BaPdO3 [Pm-3m]
functional: r²SCAN
shear modulus: 68 GPa
Young's modulus: 175 GPa

Ba5O(AsO4)3 [No. 176]
functional: r²SCAN
net moment: 0.00 μB per atom